DFT results

compound  space group  case  functional  result
SrPd2ZnAl  I-4m2  -  PBEsol  V/N 19.5 Å3/atom
cubic Ir1 Nb3  #223  -  LDA  electronic DOS in a window of about ±0.4 eV centered on the Fermi energy 0.781 states/eV per atom
hexagonal Al3 Pd1 Sc3 Si2  #189  (101̄0) face, 22.8 Å film  PET-OMAD-S (machine-learned potential)  surface energy σ 1.53 J m⁻²
ZrS2  R-3m  sheet, 3 layers  HISS  computed Eg^dir 3.071 eV
rhombohedral Al4 C6 Hf2 Zr1  #160  V_C⁰ defect (site 3 of 6), 52-atom cell  PBEsol  electronic DOS in a window of about ±0.4 eV centered on the Fermi energy 0.160 states/eV per atom
tetragonal Ca4 P1 Sn1  #123  -  LDA  electronic DOS in a window of about ±0.2 eV centered on the Fermi energy 0.442 states/eV per atom
monoclinic Ge5 Te6  #12  -  HSE06  computed band gap 0.00 eV
tetragonal Au5 Pt4  #139  (110) face, 18.1 Å film  HSE06  computed band gap 0.00 eV
tetragonal Cd3 S4 Se2 Zn3  #115  V_Zn⁰ defect (next to 2 S and 2 Se), 24-atom cell, from the pure elements  r2SCAN  E_f 4.19 eV
tetragonal Ti1 Y8  #139  (101) face, 8.8 Å film  r2SCAN+D3(BJ)-ATM+SOC  computed band gap 0.00 eV
monoclinic Al1 Ba2 Li1 S4  #11  P_S defect (site 1 of 3), 1 in 16  HSE06  computed energy gap between occupied and unoccupied states 1.468 eV; total spin magnetic moment of the cell 1 μB; maximum site-projected spin moment 0.439 μB
tetragonal Ag1 Mg1 Sn1  #139  -  r2SCAN  V/N 21.7 Å3/atom